According to PBEsol, Li$_{2}$AlH$_{5}$ (P4/mmm) has a directional harmonic mean hole mass ⟨1/m$_{h}$*⟩⁻¹ of 0.745 m0.

At the SOGGA level, Ti$_{2}$Cu$_{3}$ (P4/nmm) (+2.25% [100]/[001] shear strain) shows a magnetic moment of 0.1 μB per atom.

At the WC level, In$_{3}$Al$_{2}$PSb$_{4}$ (C2) shows a conduction-band effective mass of 0.04 m0.

According to optB88-vdW, ReSSe (R3m) has a formation energy from the elements of -0.3 eV atom⁻¹.

According to PBEsol, Pt4Co4Ge (I4/mmm) has a polycrystalline longitudinal elastic wave velocity v$_{l}$ of 4.781 km s⁻¹, a transverse wave speed c$_{T}$ in a polycrystalline solid of 2.453 km s⁻¹ and a Debye temperature Θ$_{D}$ from the average sound velocity of 348.0 K.

At the PBEsol level, SrLa2TiO6 (R-3) (remark: without LO-TO splitting) shows a highest Γ-point phonon frequency of 655 1/cm.

At the r2SCAN level, Ga$_{2}$Si$_{2}$Se$_{7}$ (C2/m) shows a mean atomic volume of 26 A^3/atom.

According to HISS, Ti$_{6}$Bi$_{2}$O (C2/m) has a computed band gap E$_{g}$ of 0.0 eV.